[PBEsol] intermetallic SrTaPt (P4/nmm, no. 129) (remark: doubtful: two programs disagree under PBEsol): resistivity times mean free path, ρλ (along c) = 45.21 10⁻¹⁶ Ω m²
[PBEsol] SrAg3Ga2 (P6/mmm): resistivity times mean free path, ρλ (along c) = 10.95 10⁻¹⁶ Ω m²
[r2SCAN] calcium nickel copper silicide CaNiCuSi2 (I-4m2, no. 119): resistivity times mean free path, ρλ (along c) = 10.05 10⁻¹⁶ Ω m²
[r2SCAN] Ti3Pt2Ga (P4/mmm): resistivity times mean free path, ρλ (along c) = 9.906 10⁻¹⁶ Ω m²
[r2SCAN] intermetallic Sr2CuGa3 (P-6m2, no. 187): resistivity times mean free path, ρλ (along c) = 42.64 10⁻¹⁶ Ω m²
[PBEsol] intermetallic WAl (P4/nmm, no. 129): resistivity times mean free path, ρλ (along c) = 25.56 10⁻¹⁶ Ω m²
[r2SCAN] AuSb (I4/mmm) (remark: doubtful): resistivity times mean free path, ρλ (along c) = 19.83 10⁻¹⁶ Ω m²
[PBEsol] ZrTiAgIn (P4mm), on the lattice of ZrTiCuIn: resistivity times mean free path, ρλ (along c) = 29.39 10⁻¹⁶ Ω m²
[r2SCAN] calcium lanthanum silver arsenide CaLaAg2As2 (P-3m1, no. 164): resistivity times mean free path, ρλ (along c) = 63.64 10⁻¹⁶ Ω m²
[r2SCAN] intermetallic BaPtZnAl2 (I4mm, no. 107): resistivity times mean free path, ρλ (along c) = 19.74 10⁻¹⁶ Ω m²
[PBEsol] intermetallic TiZnIn2 (P4/mmm, no. 123), on the lattice of ScZnIn2: resistivity times mean free path, ρλ (along c) = 17.52 10⁻¹⁶ Ω m²
[r2SCAN] intermetallic Y2Ag3 (I4/mmm, no. 139): resistivity times mean free path, ρλ (along c) = 14.98 10⁻¹⁶ Ω m²
[r2SCAN] intermetallic MoRu2RhAl2 (P4mm, no. 99): resistivity times mean free path, ρλ (along c) = 51.05 10⁻¹⁶ Ω m²
[r2SCAN] intermetallic ScIn2Al (P4/mmm, no. 123): resistivity times mean free path, ρλ (along c) = 13.81 10⁻¹⁶ Ω m²
[PBEsol] Ca2MgGa3 (R-3m), on the lattice of Ca2MgAl3: resistivity times mean free path, ρλ (along c) = 14.87 10⁻¹⁶ Ω m²
[r2SCAN] intermetallic HfAuZn4 (P6/mmm, no. 191): resistivity times mean free path, ρλ (along c) = 8.845 10⁻¹⁶ Ω m²
[PBEsol] lanthanum aluminum boride LaAl2B2 (P-3m1, no. 164): resistivity times mean free path, ρλ (along c) = 13.43 10⁻¹⁶ Ω m²
[r2SCAN] MgLaPd2 (P4/mmm): resistivity times mean free path, ρλ (along c) = 10.99 10⁻¹⁶ Ω m²
[r2SCAN] intermetallic Ag3In2 (P-3m1, no. 164): resistivity times mean free path, ρλ (along c) = 15.47 10⁻¹⁶ Ω m²
[PBEsol] HfV5 (P-3m1), on the lattice of NbV5: resistivity times mean free path, ρλ (along c) = 6.002 10⁻¹⁶ Ω m²
[r2SCAN] intermetallic BaRhGa3 (I4mm, no. 107): resistivity times mean free path, ρλ (along c) = 23.55 10⁻¹⁶ Ω m²
[r2SCAN] Sc2InAlC (P4/mmm): resistivity times mean free path, ρλ (along c) = 49.71 10⁻¹⁶ Ω m²
[r2SCAN] intermetallic Cu2In (P4/nmm, no. 129): resistivity times mean free path, ρλ (along c) = 7.916 10⁻¹⁶ Ω m²
[r2SCAN] intermetallic YTiHfIr2 (I-4m2, no. 119): resistivity times mean free path, ρλ (along c) = 16.74 10⁻¹⁶ Ω m²